Calculated properties

formula	space group	method	long-wavelength refractive index	ion-clamped dielectric constant	refractive index at 589 nm	long-wavelength birefringence	refractive-index anisotropy at 589 nm	direct absorption onset at α = 1 μm⁻¹ [eV]
Ag3Se8TiY3	R-3m, No. 166	r2SCAN+rVV10 shifted to the HSE06 gap	2.90	8.39	3.33	0.133	0.138	1.55